First-principles data

r2SCAN+U+rVV10 gives SnMo2O6 (Cmmm) (remark: the magnetic order is undecided) a maximum local moment m<sub>max</sub> of 1.20 μB, a saturation magnetization of 0.00 T, a spin polarization ratio at the Fermi energy (absolute value) of 0.00 % and a ferromagnetic stabilization energy relative to the lowest competing magnetic order of 0.0 meV per magnetic atom.
r2SCAN+rVV10 gives Bi2IrO6 (Pbca) (remark: the magnetic order is undecided) a maximum local moment m<sub>max</sub> of 0.81 μB, a saturation magnetization of 0.12 T, a spin polarization ratio at the Fermi energy (absolute value) of 28 % and a ferromagnetic stabilization energy relative to the lowest competing magnetic order of -6.6 meV per magnetic atom.
r2SCAN+U+rVV10 gives MnF3 (Pnma) a maximum local moment m<sub>max</sub> of 3.30 μB, a saturation magnetization of 0.93 T and a ferromagnetic stabilization energy relative to the lowest competing magnetic order of 6.1 meV per magnetic atom. When MnF3 (monoclinic, C2/c) is measured, the ordered moment is 4 μB (for Mn, 4.2 K).
r2SCAN+U gives MgTi<sub>3</sub>O<sub>4</sub> (C2/m, no. 12) a maximum local moment m<sub>max</sub> of 0.77 μB and a saturation magnetization of 0.00 T.
DFT (r2SCAN) gives BiTiRuO<sub>6</sub> (P312, no. 149) a maximum local moment m<sub>max</sub> of 1.54 μB, a saturation magnetization of 0.00 T and a ferromagnetic stabilization energy relative to the lowest competing magnetic order of -32 meV per magnetic atom.
DFT (r2SCAN) predicts that V<sub>7</sub>CrGa<sub>4</sub>N<sub>4</sub> (C2/m, no. 12) has a maximum local moment m<sub>max</sub> of 2.19 μB, a saturation magnetization of 0.00 T, a spin polarization ratio at the Fermi energy (absolute value) of 0.00 % and a ferromagnetic stabilization energy relative to the lowest competing magnetic order of -16 meV per magnetic atom.
r2SCAN+U predicts that Fe10O13(OH)4·4H2O (C2) has a maximum local moment m<sub>max</sub> of 3.94 μB, a saturation magnetization of 0.00 T and a ferromagnetic stabilization energy relative to the lowest competing magnetic order of -219 meV per magnetic atom.
r2SCAN+U predicts that CrTiO<sub>4</sub> (Cc, no. 9) has a maximum local moment m<sub>max</sub> of 1.91 μB, a saturation magnetization of 0.39 T, a spin polarization ratio at the Fermi energy (absolute value) of 100 % and a ferromagnetic stabilization energy relative to the lowest competing magnetic order of 17.4 meV per magnetic atom.